{"compound": "one Zr atom on a substrate-free 1T-SnS₂ single layer with an isolated S vacancy in the upper atomic plane of S", "method": "RPBE on r²SCAN+rVV10 geometries", "remark": "the same calculation in r2SCAN+rVV10 missed its lab check; a lower state that displaces an atom of the sheet isn't counted", "binding energy (at its deepest site, against the free atom, positive if bound) [eV]": 8.71, "energy relative to an adatom on the pristine sheet (at its deepest site) [eV]": -2.73}
{"compound": "one Sr atom on free-standing pristine monolayer h-BN", "method": "r²SCAN+rVV10", "remark": "this method missed its lab check", "binding energy (at its deepest site, against the free atom, positive if bound) [eV]": 0.22, "energy relative to the free atom (at the transition state for passing through) [eV]": 8.79, "energy relative to bulk Sr (at its deepest site) [eV]": 1.76, "energy relative to bulk Sr (at the transition state for passing through) [eV]": 10.77}
{"compound": "cubic Al", "space_group": "No. 225", "system": "H_i-O_i defect pair, 108-site supercell, 3.43 Å apart, sharing no host neighbours, H beside 4 Al, O beside 4 Al", "method": "DFT (r2SCAN)", "remark": "not checked against measurements", "binding energy (positive if they attract) [eV]": 0.027}
{"compound": "cubic Cu", "space_group": "No. 225", "system": "Si-P complex formed by replacing two Cu atoms with one Si and one P, 108-site supercell", "method": "DFT (r2SCAN)", "remark": "this method missed its lab check on indium's pairs in Cu and Ag; may not be converged with the k-mesh", "binding energy (of the most stable configuration found, positive if they attract) [eV]": -0.014}
{"compound": "single Rh atom on Se-deficient freestanding monolayer 1T-PtSe₂, with a closest pair of Se atoms removed from the top and bottom surfaces", "method": "RPBE on r²SCAN+rVV10 geometries", "remark": "the same calculation in r2SCAN+rVV10 missed its lab check; a lower state that displaces an atom of the sheet isn't counted", "binding energy (at its deepest site, against the free atom, positive if bound) [eV]": 3.98, "energy relative to an adatom on the pristine sheet (at its deepest site) [eV]": -1.49}
{"compound": "one Pd atom on a substrate-free 1T-SnS₂ single layer with an isolated S vacancy in the upper atomic plane of S", "method": "rev-vdW-DF2 on r²SCAN+rVV10 geometries", "remark": "the same calculation in r2SCAN+rVV10 missed its lab check", "binding energy (at its deepest site, against the free atom, positive if bound) [eV]": 4.25, "energy relative to the free atom (at the transition state for passing through) [eV]": -2.69, "energy relative to an adatom on the pristine sheet (at its deepest site) [eV]": -0.92, "energy relative to an adatom on the pristine sheet (at the transition state for passing through) [eV]": 0.64}
{"compound": "single Nb atom on freestanding 1H-MoS₂ monolayer with two adjacent S vacancies in the top S layer", "method": "r²SCAN+rVV10", "remark": "this method missed its lab check", "binding energy (at its deepest site, against the free atom, positive if bound) [eV]": 6.16, "energy relative to the free atom (at the transition state for passing through) [eV]": -2.46, "energy relative to bulk Nb (at its deepest site) [eV]": 0.61, "energy relative to bulk Nb (at the transition state for passing through) [eV]": 4.30, "energy relative to an adatom on the pristine sheet (at its deepest site) [eV]": -3.50, "energy relative to an adatom on the pristine sheet (at the transition state for passing through) [eV]": 0.20}
{"compound": "one Sb atom on free-standing monolayer 1H-MoS2 with three empty S columns about one ring", "method": "rev-vdW-DF2 on r²SCAN+rVV10 geometries", "remark": "the same calculation in r2SCAN+rVV10 missed its lab check", "binding energy (at its deepest site, against the free atom, positive if bound) [eV]": 4.62, "energy relative to the free atom (at the transition state for passing through) [eV]": -2.85, "energy relative to an adatom on the pristine sheet (at its deepest site) [eV]": -4.13, "energy relative to an adatom on the pristine sheet (at the transition state for passing through) [eV]": -2.36}
{"compound": "one Cu atom on free-standing monolayer 1H-MoS₂ with one S vacancy in the top face, under 4% biaxial tensile strain", "method": "r²SCAN+rVV10", "remark": "this method missed its lab check", "binding energy (at its deepest site, against the free atom, positive if bound) [eV]": 3.65, "energy relative to bulk Cu (at its deepest site) [eV]": 0.49, "energy relative to an adatom on the pristine sheet (at its deepest site) [eV]": -1.39}
{"compound": "Ga adatom on free-standing 1H-MoS₂ monolayer with a θ = 21.8° 5-7 tilt GB featuring S-S bonds", "method": "RPBE on r²SCAN+rVV10 geometries", "remark": "the same calculation in r2SCAN+rVV10 missed its lab check", "binding energy (at its deepest site, against the free atom, positive if bound) [eV]": 1.84, "energy relative to the free atom (at the transition state for passing through) [eV]": -0.36, "energy relative to an adatom on the pristine sheet (at its deepest site) [eV]": -1.08, "energy relative to an adatom on the pristine sheet (at the transition state for passing through) [eV]": 0.39}
{"compound": "cubic Ir", "space_group": "No. 225", "system": "C_i-H_i defect pair, 108-site supercell, 4.70 Å apart, sharing no host neighbours, C beside 6 Ir, H beside 6 Ir", "method": "RPBE on rescaled r²SCAN geometries", "remark": "not checked against measurements", "binding energy (positive if they attract) [eV]": -0.018}
{"compound": "cubic Al1 Ni1", "space_group": "No. 221", "system": "pair of off-center substitutional O atoms on Ni sites, CsCl type structure, 108-site supercell, 4.14 Å apart, on lattice sites 4.96 Å apart, sharing 1 host neighbour, each O beside 4 Al and 1 Ni", "method": "PBEsol on rescaled r²SCAN geometries", "remark": "not checked against measurements; may include binding to the vacancy beside O; the interaction reaches far, so further shells and periodic images may matter", "binding energy (positive if they attract) [eV]": 0.197}
{"compound": "Rh (single atom) / free-standing pristine 1L 1T-ZrS₂", "method": "RPBE on r²SCAN+rVV10 geometries", "remark": "the same calculation in r2SCAN+rVV10 missed its lab check", "binding energy (at its deepest site, against the free atom, positive if bound) [eV]": 3.97}
{"compound": "CuAl2", "space_group": "I4/mcm", "system": "F-O pair (interstitial F and interstitial O), θ phase structure, 96-site supercell, 4.47 Å apart, sharing no host neighbours, F beside 2 Al, O beside 4 Al", "method": "PBEsol on rescaled r²SCAN geometries", "remark": "not checked against measurements", "binding energy (positive if they attract) [eV]": 0.032}
{"compound": "one Y atom on free-standing monolayer 1H-MoTe2 with two Te vacancies, one in each face and as close as they can be", "method": "HSE06+rVV10 on r²SCAN+rVV10 geometries", "remark": "the same calculation in r2SCAN+rVV10 missed its lab check", "binding energy (at its deepest site, against the free atom, positive if bound) [eV]": 6.25, "energy relative to the free atom (at the transition state for passing through) [eV]": -4.89, "energy relative to an adatom on the pristine sheet (at its deepest site) [eV]": -4.24, "energy relative to an adatom on the pristine sheet (at the transition state for passing through) [eV]": -2.87}
{"compound": "individual Au atom on free-standing graphene with a pore-6 defect (six atoms of one ring removed), its 6 edge atoms each decorated with a single H", "method": "HSE06+rVV10 on r²SCAN+rVV10 geometries", "remark": "the same calculation in r2SCAN+rVV10 missed its lab check", "binding energy (at its deepest site, against the free atom, positive if bound) [eV]": 0.63, "energy relative to the free atom (at the transition state for passing through) [eV]": 1.06, "energy relative to an adatom on the pristine sheet (at its deepest site) [eV]": -0.32, "energy relative to an adatom on the pristine sheet (at the transition state for passing through) [eV]": 1.37}